Calculated properties

C7H13Cl2N3OPt [P-1]; r2SCAN+rVV10 shifted to the HSE06 gap; refractive index at long wavelengths 1.80; electronic permittivity 3.24; refractive index at 589 nm 1.84; birefringence at long wavelengths 0.277; birefringence at 589 nm 0.321; Abbe number 24
Na2InBS4 [I-4]; r2SCAN shifted to the HSE06 gap; refractive index at long wavelengths 2.17; electronic permittivity 4.70; refractive index at 589 nm 2.26; birefringence at long wavelengths 0.046; birefringence at 589 nm 0.042; Abbe number 16
RbLiCeCl6 [P-31c]; r2SCAN+rVV10 shifted to the HSE06 gap; refractive index at long wavelengths 1.72; electronic permittivity 2.97; refractive index at 589 nm 1.79; birefringence at long wavelengths 0.026; birefringence at 589 nm 0.035; Abbe number 13
ordered K0.25Li0.75PaO3 [Im-3]; r2SCAN shifted to the HSE06 gap; refractive index at long wavelengths 1.98; electronic permittivity 3.91; refractive index at 589 nm 2.02; Abbe number 37; onset of direct absorption at 1 per μm 5.39 eV; theoretical onset above band gap 0.28 eV
K2AmCl8 [C2/m]; r2SCAN+rVV10 shifted to the HSE06 gap; refractive index at long wavelengths 1.80; electronic permittivity 3.25; refractive index at 589 nm 1.95; birefringence at long wavelengths 0.273; birefringence at 589 nm 0.354; onset of direct absorption at 1 per μm 1.90 eV
RaCa6O(PO4)4 [R-3m]; r2SCAN shifted to the HSE06 gap; refractive index at long wavelengths 1.69; electronic permittivity 2.85; refractive index at 589 nm 1.70; birefringence at long wavelengths 0.003; birefringence at 589 nm 0.003; Abbe number 68
LiAlS3O6Cl4 [Pnma]; r2SCAN+rVV10 shifted to the HSE06 gap; refractive index at long wavelengths 1.69; electronic permittivity 2.85; refractive index at 589 nm 1.72; birefringence at long wavelengths 0.150; birefringence at 589 nm 0.158; Abbe number 25
LaPSe4 [P2_1/m]; r2SCAN+rVV10 shifted to the HSE06 gap; refractive index at long wavelengths 2.52; electronic permittivity 6.33; refractive index at 589 nm 2.73; birefringence at long wavelengths 0.167; birefringence at 589 nm 0.228; onset of direct absorption at 1 per μm 2.59 eV
Sr3InP3 [Cmce]; r2SCAN+rVV10 shifted to the HSE06 gap; refractive index at long wavelengths 2.75; electronic permittivity 7.55; refractive index at 589 nm 3.18; birefringence at long wavelengths 0.051; birefringence at 589 nm 0.199; onset of direct absorption at 1 per μm 1.87 eV
Rb2Bi2PaS6 [C2/m]; r2SCAN+rVV10 shifted to the HSE06 gap; refractive index at long wavelengths 2.36; electronic permittivity 5.56; refractive index at 589 nm 2.51; birefringence at long wavelengths 0.245; birefringence at 589 nm 0.351; onset of direct absorption at 1 per μm 2.24 eV
Rb4Y3USe8 [R-3m]; r2SCAN+rVV10 shifted to the HSE06 gap; refractive index at long wavelengths 2.39; electronic permittivity 5.73; refractive index at 589 nm 2.22; birefringence at long wavelengths 0.344; birefringence at 589 nm 0.022; onset of direct absorption at 1 per μm 1.10 eV
Ca3Ga2O6 [I4/mmm]; r2SCAN shifted to the HSE06 gap; refractive index at long wavelengths 1.87; electronic permittivity 3.48; refractive index at 589 nm 1.90; birefringence at long wavelengths 0.018; birefringence at 589 nm 0.023; Abbe number 36
Ba2ScTaS6 [P2_1/c]; r2SCAN shifted to the HSE06 gap; refractive index at long wavelengths 2.94; electronic permittivity 8.64; refractive index at 589 nm 3.82; birefringence at long wavelengths 0.014; birefringence at 589 nm 0.080; onset of direct absorption at 1 per μm 1.66 eV
C3H12N12O2 [P-1]; r2SCAN+rVV10 shifted to the HSE06 gap; refractive index at long wavelengths 1.70; electronic permittivity 2.89; refractive index at 589 nm 1.74; birefringence at long wavelengths 0.248; birefringence at 589 nm 0.284; Abbe number 28
C4H4CuO6 [P2_12_12]; r2SCAN+rVV10 shifted to the HSE06 gap; refractive index at long wavelengths 1.68; electronic permittivity 2.82; refractive index at 589 nm 1.70; birefringence at long wavelengths 0.166; birefringence at 589 nm 0.179; Abbe number 46
Tl3BiPu2Te6 [C2/m]; r2SCAN+rVV10 shifted to the HSE06 gap; refractive index at long wavelengths 3.42; electronic permittivity 11.7; refractive index at 589 nm 4.32; birefringence at long wavelengths 0.068; birefringence at 589 nm 0.101; onset of direct absorption at 1 per μm 1.19 eV